First-principles data

crystal & system & theory & mean Ge–O(alcohol) bond length [Å] & Ge–O(ligand carboxyl) bond distance (mean) [Å] & mean germanium–oxygen distance for coordinated OH⁻ [Å] & number of H-bonds donated to outer-shell waters & hydrogen-bond number N_HB (donor: outer waters, acceptor: solute) \\
\hline
aqueous [Ge(C4H3O5)(OH)3]²⁻ & trigonal bipyramidal, singlet, ligand bound by 1 alcohol O and 1 carboxyl O; ligand, in any protonation state: L-malate & B3LYP-D4/C-PCM with 12 explicit outer waters & 1.832 & 2.063 & 1.807 & 2 & 9 \\